LAK on r2SCAN geometries gives an In atom (bonded to 5 O and 1 H; to 5 O without the defect; 2.10 Å from the defect) at interstitial H (charge -1; as H on metal; nearest metals Zn at 1.7 Å, In at 2.1 Å, Zn at 2.9 Å, Ga at 3.0 Å and In at 3.2 Å) in InGaZnO4 (amorphous) (remark: such values missed their lab check, which had only other elements; a learned potential made the glass; usually not the lowest form at this charge; includes a lasting rearrangement of the glass; the sign means little, as η is near 1) a nuclear quadrupole interaction constant C_Q(¹¹⁵In) of -161 MHz.
r²SCAN predicts that an In atom (bonded to 4 O at 2.04 to 2.14 Å) in amorphous mixed oxide of indium, gallium and zinc in the atomic proportions 3:1:2 (pristine, quenched model 5) (remark: such values missed their lab check, which had only other elements; a learned potential made the glass; the sign means little, as η is near 1) has a nuclear quadrupole interaction constant C_Q(¹¹⁵In) of 286 MHz and an asymmetry parameter η of the electric field gradient tensor of 0.98.
r2SCAN with semicore states gives an In atom (bonded to 5 O at 2.13 to 2.24 Å) in amorphous In-Ga mixed oxide with a molar In-to-Ga ratio of 3:1 (pristine, quenched model 4) (remark: such values missed their lab check, which had only other elements; a learned potential made the glass) a nuclear quadrupole interaction constant C_Q(¹¹⁵In) of 238 MHz.
r²SCAN predicts that an In atom (bonded to 5 O and 1 H; to 5 O without the defect; 2.03 Å from the defect) at interstitial H (charge -1; as H on metal; nearest metals In at 1.8 Å, In at 2.0 Å, In at 2.5 Å, In at 3.3 Å and In at 3.7 Å) in In2O3 (amorphous) (remark: such values missed their lab check, which had only other elements; a learned potential made the glass; usually not the lowest form at this charge) has a nuclear quadrupole interaction constant C_Q(¹¹⁵In) of -156 MHz and an asymmetry parameter η of the electric field gradient tensor of 0.50.
HSE06 on r2SCAN geometries predicts that an In atom (bonded to 6 O; 3.66 Å from the defect) at an O vacancy holding one H (charge -1; as H on metal; the missing O was bonded to 4 In; nearest metals In at 2.2 Å, In at 2.2 Å, In at 2.2 Å, In at 2.3 Å and In at 3.6 Å) in amorphous mixed oxide of indium, gallium and zinc in the atomic proportions 10:1:1 (remark: such values missed their lab check, which had only other elements; a learned potential made the glass; it may ionize in a larger cell; metals trap two of the electrons, and in HSE06 such forms are almost never as stable as charge +1) has a nuclear quadrupole interaction constant C_Q(¹¹⁵In) of 163 MHz.
LAK on r2SCAN geometries predicts that an In atom (bonded to 5 O; 3.48 Å from the defect) at an O vacancy (charge +2; the missing O was bonded to 3 In; nearest metals In at 2.2 Å, In at 2.5 Å, Ga at 2.7 Å, Zn at 2.7 Å and Zn at 2.8 Å) in amorphous mixed oxide of indium, gallium and zinc in the atomic proportions 2:1:1 (remark: such values missed their lab check, which had only other elements; a learned potential made the glass; includes a lasting rearrangement of the glass) has a nuclear quadrupole interaction constant C_Q(¹¹⁵In) of -60 MHz.
HSE06 on r2SCAN geometries gives an In atom (bonded to 6 O; 3.93 Å from the defect) at an O vacancy (charge 0; the missing O was bonded to 4 In; nearest metals In at 1.6 Å, In at 2.0 Å, In at 2.2 Å, In at 2.6 Å and Ga at 3.7 Å) in amorphous mixed oxide of indium, gallium and zinc in the atomic proportions 4:1:1 (remark: such values missed their lab check, which had only other elements; a learned potential made the glass; it may ionize in a larger cell) a nuclear quadrupole interaction constant C_Q(¹¹⁵In) of 306 MHz.
HSE06 on r2SCAN geometries gives an In atom (bonded to 4 O and 1 H; to 5 O without the defect; 1.87 Å from the defect) at an O vacancy holding two H (charge 0; as two H on metals; the missing O was bonded to 2 In and 2 Zn; nearest metals In at 2.1 Å, Zn at 2.2 Å, Zn at 2.3 Å, In at 2.3 Å and Zn at 3.3 Å) in amorphous In-Zn mixed oxide with a molar In-to-Zn ratio of 2:1 (remark: such values missed their lab check, which had only other elements; a learned potential made the glass) a nuclear quadrupole interaction constant C_Q(¹¹⁵In) of 312 MHz.
HSE06 on r2SCAN geometries gives an In atom (with a share of the trapped electrons; neighbours O at 2.08, 2.14 and 2.16 Å; nearest metal In at 2.73 Å; 2.53 Å from the defect) at interstitial H (charge -1; as a hydroxyl; nearest metals Ga at 2.3 Å, In at 2.5 Å, In at 2.8 Å, In at 3.1 Å and In at 3.4 Å) in amorphous In-Ga mixed oxide with a molar In-to-Ga ratio of 1:1 (remark: such values missed their lab check, which had only other elements; a learned potential made the glass; metals trap two of the electrons, and in HSE06 such forms are almost never as stable as charge +1; includes a lasting rearrangement of the glass) a nuclear quadrupole interaction constant C_Q(¹¹⁵In) of -466 MHz and an asymmetry parameter η of the electric field gradient tensor of 0.11.
r2SCAN with semicore states gives an In atom (bonded to 5 O at 2.06 to 2.22 Å) in amorphous mixed oxide of indium, gallium and zinc in the atomic proportions 5:1:6 (pristine, quenched model 3) (remark: such values missed their lab check, which had only other elements; a learned potential made the glass) a nuclear quadrupole interaction constant C_Q(¹¹⁵In) of 140 MHz.
r²SCAN predicts that an In atom (bonded to 5 O; 2.51 Å from the defect) at interstitial H (charge +1; as a hydroxyl; nearest metals In at 2.5 Å, In at 2.7 Å, In at 2.8 Å, Zn at 2.8 Å and In at 2.9 Å) in amorphous mixed oxide of indium, gallium and zinc in the atomic proportions 2:1:2 (remark: such values missed their lab check, which had only other elements; a learned potential made the glass; includes a lasting rearrangement of the glass) has a nuclear quadrupole interaction constant C_Q(¹¹⁵In) of 207 MHz and an asymmetry parameter η of the electric field gradient tensor of 0.83.
r²SCAN predicts that an In atom (bonded to 5 O; 3.15 Å from the defect) at an O vacancy holding two H (charge 0; as two H on metals; the missing O was bonded to 3 In and 1 Ga; nearest metals Ga at 1.8 Å, In at 2.3 Å, In at 2.7 Å, In at 2.7 Å and In at 3.4 Å) in amorphous In-Ga-Zn oxide (In:Ga:Zn = 3:1:1) (remark: such values missed their lab check, which had only other elements; a learned potential made the glass) has a nuclear quadrupole interaction constant C_Q(¹¹⁵In) of -190 MHz and an asymmetry parameter η of the electric field gradient tensor of 0.32.
r²SCAN gives an In atom (bonded to 5 O at 2.03 to 2.21 Å) in amorphous In-Zn mixed oxide with a molar In-to-Zn ratio of 1:1 (pristine, quenched model 3) (remark: such values missed their lab check, which had only other elements; a learned potential made the glass) a nuclear quadrupole interaction constant C_Q(¹¹⁵In) of -118 MHz and an asymmetry parameter η of the electric field gradient tensor of 0.23.
HSE06 on r2SCAN geometries predicts that an In atom (bonded to 5 O at 2.05 to 2.17 Å) in amorphous In-Zn mixed oxide with a molar In-to-Zn ratio of 1:2 (pristine, quenched model 1) (remark: such values missed their lab check, which had only other elements; a learned potential made the glass) has a nuclear quadrupole interaction constant C_Q(¹¹⁵In) of 114 MHz.
r²SCAN predicts that an In atom (bonded to 5 O; 2.85 Å from the defect) at interstitial H (charge +1; as a hydroxyl; nearest metals Zn at 2.4 Å, Zn at 2.5 Å, Zn at 2.6 Å, In at 2.7 Å and Zn at 2.8 Å) in amorphous In-Zn oxide (In:Zn = 1:3) (remark: such values missed their lab check, which had only other elements; a learned potential made the glass; includes a lasting rearrangement of the glass) has a nuclear quadrupole interaction constant C_Q(¹¹⁵In) of -243 MHz and an asymmetry parameter η of the electric field gradient tensor of 0.33.